DFT results

MgZrAg (space group P4/nmm, no. 129) | DFT-r2SCAN | bulk modulus 74 GPa
Rb2VO3 (space group Cmce) | r2SCAN+U | bulk modulus 36 GPa